Task: estimate the DFT-LDA result for BiLiTe2 (R-3m).
Answer: elastic Debye temperature 194.6 K

Task: estimate the GGA-PBEsol result for RuLaSr2O6 (R-3) (remark: not the ground state).
Answer: elastic Debye temperature 364.8 K

Q: What does GGA-PBEsol give for AuBa2 (P-3m1)?
A: The elastic Debye temperature is 97.27 K.

Q: What does r2SCAN meta-GGA give for AlCu2Pt (I-4m2)?
A: The elastic Debye temperature is 317.9 K.

Q: What does GGA-PBEsol give for AuLu2Hf (P4/mmm)?
A: The elastic Debye temperature is 212.3 K.

Q: What does GGA-PBEsol give for LiHg2GaTe4 (I-42m)?
A: The elastic Debye temperature is 150.7 K.

Q: What does HSE06 hybrid DFT give for Ti2Rh2BiAs (P-4m2)?
A: The elastic Debye temperature is 321.1 K.

Q: What does GGA-PBEsol give for Ta4Si3Ge (C2/m)?
A: The elastic Debye temperature is 323.4 K.

Task: estimate the HSE06 hybrid DFT result for AlTl2H5 (P4/mmm).
Answer: elastic Debye temperature 189.3 K

Task: estimate the r2SCAN meta-GGA result for Mo2IrNi (P4/mmm).
Answer: elastic Debye temperature 447.4 K

Task: estimate the GGA-PBEsol result for AuV2C (R3m).
Answer: elastic Debye temperature 431.6 K

Q: What does GGA-PBEsol give for Li2NaF3 (Immm)?
A: The elastic Debye temperature is 504.3 K.